slab model of the tetragonal HfO$_2$ (101) surface (P42/nmc, free-standing, 6 cation layers), indexed on a 3.6 × 3.6 × 5.2 Å cell, bare, doped with 1 Al for Hf and 1 interstitial H per 45 Å² cell, dopants in the middle layers
functional: LDA on r2SCAN+rVV10 geometries
remark: not checked against measurements; the doped film is only metastable
reaction energy for Al doping that consumes corundum and H$_2$O and yields monoclinic HfO$_2$: 1.036 eV per Al
magnitude of the doping-induced change in the vacuum-level step: 0.05 eV